DFT results

According to PBEsol, ordered CaZr₀.₅Ti₀.₅O₃ in C2/m (remark: doubtful: two programs disagree under PBEsol) has a static dielectric constant κ of 100.2.
At the r²SCAN+rVV10+SOC level, ZrTaN in P4/nmm shows an atomic volume of 14.3 A^3/atom.